gaseous La(iPrCp)3 (name: tris(isopropylcyclopentadienyl)lanthanum) was studied in ωB97X-D3(BJ), where its Hirshfeld charge on La equals 0.51 e, its least positive Hirshfeld charge on one isopropylcyclopentadienyl ligand equals -0.20 e and its most positive Hirshfeld charge on one isopropylcyclopentadienyl ligand equals -0.14 e. gaseous La(tBu)Cl2⁻ (doublet, anion of: (tert-butyl)dichlorolanthanum) was studied in ωB97X-D3(BJ), where its Hirshfeld charge on La equals 0.21 e, its Hirshfeld charge q(tBu) equals -0.37 e, its Hirshfeld charge on each Cl atom equals -0.42 e, its net Hirshfeld spin population at the La site equals 0.87, its Hirshfeld spin population on the tert-butyl ligand equals 0.10 and its integrated spin density on each Cl atom (Hirshfeld partitioning) equals 0.01. gaseous LaF3⁺ (doublet, cation of: lanthanum trifluoride) was studied in ωB97X-D3(BJ), where its Hirshfeld charge on La equals 1.53 e, its least positive Hirshfeld partial charge among the fluorine atoms equals -0.30 e, its highest Hirshfeld charge on any F atom equals -0.11 e, its net Hirshfeld spin population at the La site equals -0.02, its minimum stockholder (Hirshfeld) spin population at an individual F atom equals 0.00 and its maximum Hirshfeld spin population on a single F atom equals 0.51. gaseous LaH⁻ (doublet, anion of: lanthanum monohydride) was studied in ωB97X-D3(BJ), where its Hirshfeld charge on La equals -0.67 e, its Hirshfeld charge on H equals -0.33 e, its net Hirshfeld spin population at the La site equals 1.00 and its net Hirshfeld spin population at the H site equals 0.00. Within ωB97X-D3(BJ), gaseous La(OMe)3 (name: trimethoxolanthanum) is found to have a Hirshfeld charge on La of 1.08 e and a stockholder (Hirshfeld) charge per MeO ligand of -0.36 e. gaseous La(iPrCp)⁺ (doublet, rearranged, cation of: (isopropylcyclopentadienyl)lanthanum) was studied in ωB97X-D3(BJ), where its Hirshfeld charge on La equals 0.83 e and its net Hirshfeld spin population at the La site equals 0.86. Within ωB97X-D3(BJ), gaseous LaHEt2 (name: diethylhydridolanthanum) is found to have a Hirshfeld charge on La of 0.75 e, a partial charge (Hirshfeld) of the lone H on central La of -0.30 e and a sum of Hirshfeld atomic charges within each ethyl group of -0.22 e. gaseous LaCl2(NMe2)⁻ (doublet, anion of: dichloro(dimethylamido)lanthanum) was studied in ωB97X-D3(BJ), where its Hirshfeld charge on La equals 0.23 e, its Hirshfeld charge on each Cl atom equals -0.43 e, its Hirshfeld partial charge of the N(CH3)2 ligand equals -0.38 e, its net Hirshfeld spin population at the La site equals 0.94, its integrated spin density on each Cl atom (Hirshfeld partitioning) equals 0.01 and its Hirshfeld ρ_spin(NMe₂) equals 0.03. Within ωB97X-D3(BJ), gaseous LaCl2(NCO)⁺ (doublet, cation of: dichloro(isocyanato)lanthanum) is found to have a Hirshfeld charge on La of 1.25 e, a least positive Hirshfeld partial charge among the chlorine atoms of -0.21 e, a highest Hirshfeld charge on any Cl atom of -0.09 e, a Hirshfeld charge on the isocyanato ligand of 0.04 e, a net Hirshfeld spin population at the La site of 0.00 and a minimum stockholder (Hirshfeld) spin population at an individual Cl atom of 0.00. Within ωB97X-D3(BJ), gaseous La(SiH3)3⁻ (doublet, anion of: tris(silyl)lanthanum) is found to have a Hirshfeld charge on La of 0.31 e, a least positive Hirshfeld charge on one silyl ligand of -0.44 e, a most positive Hirshfeld charge on one silyl ligand of -0.43 e, a net Hirshfeld spin population at the La site of 0.84, a lowest Hirshfeld spin population on one silyl ligand of 0.04 and a highest Hirshfeld spin population on one silyl ligand of 0.09. gaseous LaCl3 (name: lanthanum trichloride) was studied in ωB97X-D3(BJ), where its Hirshfeld charge on La equals 0.98 e and its Hirshfeld charge on each Cl atom equals -0.33 e. gaseous La(CF3)2⁻ (triplet, rearranged, anion of: bis(trifluoromethyl)lanthanum) was studied in ωB97X-D3(BJ), where its Hirshfeld charge on La equals 0.33 e and its net Hirshfeld spin population at the La site equals 1.10. gaseous LaBr2(NH2)⁺ (doublet, cation of: amidodibromolanthanum) was studied in ωB97X-D3(BJ), where its Hirshfeld charge on La equals 1.12 e, its least positive Hirshfeld partial charge among the bromine atoms equals -0.18 e, its highest Hirshfeld charge on any Br atom equals -0.14 e, its q_Hirshfeld(NH2 ligand) equals 0.19 e, its net Hirshfeld spin population at the La site equals 0.00 and its minimum stockholder (Hirshfeld) spin population at an individual Br atom equals 0.00. gaseous LaBr3 (name: lanthanum tribromide) was studied in ωB97X-D3(BJ), where its Hirshfeld charge on La equals 0.88 e and its Hirshfeld charge on each Br atom equals -0.29 e. gaseous La(iPrCp)2⁺ (singlet, rearranged, cation of: bis(isopropylcyclopentadienyl)lanthanum) was studied in ωB97X-D3(BJ), where its Hirshfeld charge on La equals 0.74 e. gaseous LaMe3 (name: trimethyllanthanum) was studied in ωB97X-D3(BJ), where its Hirshfeld charge on La equals 0.97 e and its Hirshfeld fragment charge per coordinated methyl group equals -0.32 e.